{"formula": "the reaction Ir(CH2CHCH2)3* + O* → Ir(CH2CHCH2)2* + CH2CH(CH2)O* on Ir(111)", "xc": "harmonic transition-state theory on optB88-vdW//rev-vdW-DF2", "remark": "the same calculation in rev-vdW-DF2 missed its lab check on barriers; only an estimate, as no saddle converged", "log10 of the forward rate constant in s⁻¹ (200 °C, per site at unit coverages)": 6.9, "log10 of the forward rate constant in s⁻¹ (300 °C, per site at unit coverages)": 7.8, "log10 of the forward rate constant in s⁻¹ (400 °C, per site at unit coverages)": 8.4, "log10 of the backward rate constant in s⁻¹ (300 °C, per site at unit coverages)": -14.0}
{"formula": "Zn(C₂H₅)₂* + MoF₅* → Zn(C₂H₅)₂F* + MoF₄* on Mo(110)", "xc": "r2SCAN+rVV10//rev-vdW-DF2", "remark": "the same calculation in rev-vdW-DF2 missed its lab check; no saddle, as the path falls straight to the products; the top lies below the separated reactants or products", "energy of the proposed path's top above the separately adsorbed reactants [eV]": -0.01}
{"formula": "F⁺ fragment ion production via e⁻ + HfH₂F₂ → HfH₂F + F⁺ + 2e⁻ in the gas phase", "xc": "B2GP-PLYP-D3(BJ)//ωB97X-D3(BJ)", "remark": "not checked against measurements; a structure keeps a stray imaginary mode", "thermochemical threshold energy at 0 K [eV]": 24.63}
{"formula": "fluorinated wurtzite ZnO(10-10), with 11.9 F per nm²", "case": "ligand transfer F* + SiHCl(CH3)2 → Cl* + SiHF(CH3)2, which hands Cl to a top Zn atom (originally bonded to 4 F and 1 O), 1.34 nm² cell", "xc": "r2SCAN+rVV10", "remark": "the surface is metastable, as it has a lower form", "Bader charge of the reacting F atom at the transition state [e]": -0.85, "Bader charge of the reacting Si atom at the transition state [e]": 2.92, "Bader charge of the reacting Cl atom at the transition state [e]": -0.66}
{"formula": "amorphous TiO₂ surface bearing 4.1 OH groups per nm²", "case": "reaction [C6H6N]* + MoCl5 → Cl* + [C6H6N]MoCl4 at a full inhibitor layer of aniline (bound by aniline + OH* → C6H6N* + H2O; 2.7 per nm²), less one molecule per cell,, supercell area 1.46 nm², p_gas = 10 Pa", "xc": "transition-state theory on r2SCAN+rVV10", "remark": "not checked against measurements; from a constrained structure, not a true saddle; in the adsorbed product the ligand only bridges to the surface; one patch of a glass that a learned potential made; the products lie above the transition state; the separated products may be too high; with estimated vibrations", "log10 of the net rate per site in s⁻¹, ignoring competing reactions (250 °C)": 4.1, "log10 of the net rate per site in s⁻¹, ignoring competing reactions (400 °C)": 4.1, "log10 of the net rate per site in s⁻¹, ignoring competing reactions (550 °C)": 4.0}
{"formula": "pristine (0001) facet of Co", "case": "ordered monolayer of the thiol C4H10S (R-SH → RS* + ½ H2, R = butyl), molecules packed at 3.81 per nm², 1 to a cell", "xc": "BEEF-vdW on rev-vdW-DF2 geometries", "remark": "not checked against measurements; uncertain by about 0.2 μB", "change in the ferromagnetic slab's spin moment on coating [μB per molecule]": -0.5}
{"formula": "N on O's site in amorphous In-Ga-Zn oxide (In:Ga:Zn = 1:4:1)", "case": "at an O site originally bonded to Ga at 1.82 Å, Ga at 2.03 Å, Ga at 2.18 Å, In at 2.34 Å", "xc": "HSE06 (relaxed in HSE06)", "remark": "a learned potential made the glass; not checked against measurements, and a related check on crystals missed; the RPA puts such levels lower in energy; one site in one model", "transition level below conduction band (+1/-1) [eV]": 1.49}
{"formula": "bare NiSi(010), in the setting Pnma, whose b is the shortest axis", "case": "surface Si atom (bonded to 4 Ni and Si, and to O of the adsorbate; 0.1 Å above the adsorbate-free surface's top heavy atom; one of 2 alike) beside reacted acetic acid (split into C2H3O (on Ni and Si) and OH (on Si)), coverage 0.89 per nm²", "xc": "RPBE ΔSCF on r2SCAN+rVV10 geometries", "remark": "its lab check passed, but had no case like this; the thin slab distorts; the surface is metastable, as it has a lower form; other products may be lower", "core-level Si 2p3/2 binding energy (from the Fermi level, calibrated to one measured line) [eV]": 99.80, "core-level Si 2p3/2 binding-energy shift (relative to the substrate's own line) [eV]": 0.13}
{"formula": "rhombohedral Pt₂Te₃", "sg": "#166", "case": "cell and coordinates from the r²SCAN meta-GGA", "xc": "r2SCAN + SOC", "remark": "without dispersion, so weakly bound layers or chains may lie too far apart", "mean Fermi velocity [×10⁵ m/s]": 5.79}
{"formula": "adsorbed CH₂ on Al/Sc-terminated Al₃Sc(111)", "xc": "optB88-vdW//rev-vdW-DF2", "remark": "the same calculation in rev-vdW-DF2 missed its lab check", "formation energy (against CH4(g) and H2(g)) [eV]": 0.36}
{"formula": "additional Cl atom in a-WSi₂", "case": "in one cell, at the most stable site, with nearby atoms W 2.38, W 2.45, Si 2.92 Å away, without zero-point energy", "xc": "RPBE on rescaled r2SCAN geometries", "remark": "not checked against measurements; a site's energy may be too low, if the glass itself settled; a most stable site has a host atom moved to another place, and a lower one may have been missed; a learned potential made the glass", "solution energy at the most stable site (per atom, from Cl2 gas) [eV]": 1.12}
{"formula": "a-In–Ga–Zn–O with cation ratio In:Ga:Zn = 4:1:1", "case": "O atom (of those within 4 Å) whose 1s level changes most at an O vacancy (charge +2)", "xc": "LAK ΔSCF on r2SCAN geometries", "remark": "not checked against measurements; a learned potential made the glass; without the cell's charged background, about 0.2 eV higher per unit of positive charge; some sites include a lasting rearrangement of the glass", "core-level O 1s binding-energy shift (relative to its element's mean in the defect-free film, mean over 16 sites) [eV]": 0.42, "core-level O 1s binding-energy shift (relative to its element's mean in the defect-free film, lowest of 16 sites) [eV]": -0.27, "core-level O 1s binding-energy shift (relative to its element's mean in the defect-free film, highest of 16 sites) [eV]": 0.86, "core-level O 1s binding-energy shift (relative to its element's mean in the defect-free film, mean over the 3 sites where it's bonded to 2 In and 1 Ga) [eV]": 0.52, "core-level O 1s binding-energy shift (relative to its element's mean in the defect-free film, mean over the 3 sites where it's bonded to 2 In, 1 Ga and 1 Zn) [eV]": 0.71, "core-level O 1s binding-energy shift (relative to its element's mean in the defect-free film, mean over the 3 sites where it's bonded to 3 In) [eV]": 0.06}
{"formula": "bare WC(0001), ending in W", "case": "reaction aniline → NHPh* + H* (by N-H scission), 0.88 nm² supercell", "xc": "r2SCAN+rVV10", "remark": "not checked against measurements", "reaction energy (from the separated reactants to the adsorbed products) [eV]": -3.46}
{"formula": "SiH(NMe2)3 adsorbed on hydroxylated α-Al2O3(0001), with 15.3 bridging OH per nm²", "case": "non-dissociative adsorption, θ = 0.73 nm⁻²", "xc": "r2SCAN+rVV10", "deformation energy of the surface [eV]": 0.07, "deformation energy of the adsorbate [eV]": 0.38, "interaction energy of the deformed adsorbate and surface [eV]": -1.32, "nonlocal dispersion term of the adsorption energy [eV]": -0.61}
{"formula": "interstitial H near the interfaces of Hf₀.₅Zr₀.₅O₂ over SiO₂ on Si(001)", "case": "1.4 Å into the amorphous Hf0.5Zr0.5O2 from interface 3, the second interface of SiO2 with Hf0.5Zr0.5O2, bonded to 1 O at charge +1, bonded to 1 Hf + 1 Zr at charge -1, Fermi level at the VBM of Si, against H2 molecules", "xc": "HISS", "remark": "one site in one model; not converged with the cell's size; not checked against measurements", "formation energy (charge -1) [eV]": 0.68}
{"formula": "the gas-phase dissociative ionization e⁻ + EtCOMe → CH3CO + C2H5⁺ + 2 e⁻", "case": "parent molecule: 2-butanone", "xc": "PBE0-D3(BJ)//ωB97X-D3(BJ)", "thermochemical threshold energy at 0 K [eV]": 11.59}